MgZnPI [P3m1], (11-20) surface, 4.3 Å film by DFT (PBEsol) => surface energy 0.3 J/m²
orthorhombic HfPtSi [Pnma, No. 62], (001) face, 7.6 Å thick film by DFT (PBE) => surface energy 2.3 J/m²
trigonal MgBe3O4 [P3m1, No. 156], (11-20) face, 4.3 Å thick film by DFT (PBE) => surface energy 0.8 J/m²
rhombohedral Cd2Hg2SeTe3 [R3m, No. 160], (11-20) face, 6.9 Å thick film by PBE+D3(BJ) (remark: doubtful: it includes the strain energy of another functional's geometry) => surface energy 0.3 J/m²
trigonal Pt2Al3 [P-3m1, No. 164], (10-10) face, 7.3 Å thick film by DFT (PBEsol) => surface energy 2.1 J/m²
rock-salt ScN [Fm-3m, No. 225], (110) face, 12.7 Å thick film by DFT-LDA (remark: doubtful: it includes the strain energy of another functional's geometry) => surface energy 3.1 J/m²
rhombohedral ordered GaP0.4As0.6 [R3m, No. 160], (11-20) face, 8.0 Å thick film by DFT-LDA (remark: doubtful: it includes the strain energy of another functional's geometry) => surface energy 0.8 J/m²
orthorhombic HInO2 [Pmn21, No. 31], (100) face, 9.9 Å thick film by revPBE (remark: doubtful: it includes the strain energy of another functional's geometry) => surface energy 1.0 J/m²
HfTiGe2Si2 [F222], (110) surface, 8.6 Å film by DFT-LDA (remark: doubtful: it includes the strain energy of another functional's geometry) => surface energy 2.2 J/m²
epsilon-Ti2N [P42/mnm], (001) surface, 6.1 Å film by DFT (PBE) => surface energy 2.6 J/m²
Ba2SnO4 [I4/mmm], (001) surface, 13.4 Å film by rigid-ion Morse (force field) => surface energy 0.6 J/m²
TiFe3Co2 [Cmmm], (100) surface, 6.0 Å film by PET-OMat-S (machine-learned potential) => surface energy 2.3 J/m²
GeSi5C2 [R3m], (11-20) surface, 4.9 Å film by PBE+D3(BJ) (remark: doubtful: it includes the strain energy of another functional's geometry) => surface energy 1.3 J/m²
Tl2As2TiS6 [P-3], (10-10) surface, 17.2 Å film by DFT (r2SCAN) (remark: doubtful: it includes the strain energy of another functional's geometry) => surface energy 0.3 J/m²
orthorhombic Co2P, (001) face, 13.1 Å thick film by DFT (PBEsol) => surface energy 2.3 J/m²
hexagonal HfWN2 [P-6m2, No. 187], (11-20) face, 8.8 Å thick film by DFT (PBE) (remark: doubtful: it includes the strain energy of another functional's geometry) => surface energy 2.4 J/m²